RuSi2 (#64), temperature: 300
functional: Boltzmann equation in PET-MAD, on a structure that the potential relaxed and DFT didn't
MLIP-BTE ⟨κ_lat⟩ at 300 K: 14.30 W/m-K
BTE-calculated κ_latt in the direction of easiest heat flow at 300 K (ML interatomic potential): 14.56 W/m-K
lattice thermal conductivity along the least conductive direction at 300 K (BTE, machine-learned potential): 14.10 W/m-K
ratio of largest to smallest principal lattice thermal conductivity at 300 K from the phonon Boltzmann equation with a machine-learnt potential: 1.03
average isotopically pure lattice thermal conductivity at 300 K (BTE, machine-learning potential): 14.98 W/m-K
MLIP-predicted mean relative line width of the phonon modes at 300 K from the Peierls-Boltzmann equation: 0.50 %